Calculated properties

Crystal  Symmetry  Functional  Remark  Result
junction between InGaAs (In content 43.75%) and Al0.3125Ga0.6875As0.625Sb0.375 grown on GaAs(001)  -  HSE06 with spin–orbit coupling  -  conduction-band edge of Al0.3125Ga0.6875As0.625Sb0.375 above that of In0.4375Ga0.5625As 0.679 eV; valence-band edge of In0.4375Ga0.5625As above that of Al0.3125Ga0.6875As0.625Sb0.375 -0.254 eV; theoretical energy gap of In0.4375Ga0.5625As 0.784 eV; theoretical energy gap of Al0.3125Ga0.6875As0.625Sb0.375 1.21 eV
iron cobalt boride (Fe5Co4B2)  I4_1/amd  r2SCAN meta-GGA  the magnetic order is undecided  maximum local magnetic moment 3.10 μB; saturation magnetization 2.12 T; magnitude of the spin polarization at the Fermi level 30 %; FM stabilisation energy against the most favourable competing order 1 meV per magnetic atom
Fm-3m Co(100)/Fm-3m Cu(100), fit 2  -  r²SCAN+rVV10  -  ideal work of separation 4.38 J m⁻²; minimum atom–atom distance between film and substrate 2.53 Å; contact potential Vc -0.143 eV
Fm-3m ZrN(100)/Im-3m Ta(100)  -  r²SCAN+rVV10  -  ideal work of separation 4.92 J m⁻²; minimum atom–atom distance between film and substrate 2.13 Å; contact potential Vc -1.78 eV
ZrNb3V8B8C4  Cmmm  r2SCAN meta-GGA  -  D_calc 6.28 g/cc; energy above the lowest-energy combination of other phases 64 meV/atom; cohesive energy per atom 6.73 eV per atom; DOS(EF) 0.50 per eV per atom
Ga on amorphous Al2O3  -  r²SCAN with HSE06 band edges  a learned potential made the glass; doubtful  hole injection barrier 4.38 eV
Fm-3m KBr(100)/Pa-3 MgTe2(100)  -  r²SCAN+rVV10  -  ideal work of separation 0.189 J m⁻²; minimum atom–atom distance between film and substrate 3.63 Å; interfacial dipole shift -0.471 eV
MoSSe monolayer (Se side down) supported on Tl(0001)  -  r²SCAN+rVV10 with HSE06 band edges  this method failed a lab check: a barrier's change between two contacts, against spectra  electron injection barrier 0.450 eV; hole injection barrier 1.50 eV